[DFT (PBEsol)] SnS2, isolated sheet: hole effective mass (harmonic mean over directions) = 0.445 m_e
[r2SCAN+D3(BJ)] TeO2 in C2/c, +4.5% shear strain between [100] and [010]: hole effective mass (harmonic mean over directions) = 0.985 m_e, strain energy Es = 1.753 meV atom⁻¹, shearing stress (τ) = 0.799 GPa